According to AM05, La2O3 in No. 191 (started as P-62m) (remark: doubtful: it includes the strain energy of another functional's geometry) has a total energy with respect to the P-3m1 structure of 220.3 meV per atom. According to PBE+D3(BJ), γ-CuI in No. 216 has a total energy with respect to the P-3m1 structure of 15.14 meV per atom.